{"formula": "rhombohedral Ag4CaGa2Zn", "sg": "R-3m, #166", "case": "(10-10)-oriented surface, 6.4 Å film", "xc": "r2SCAN meta-GGA", "remark": "doubtful: it includes the strain energy of another functional's geometry", "surface energy per unit area [J m⁻²]": 0.83}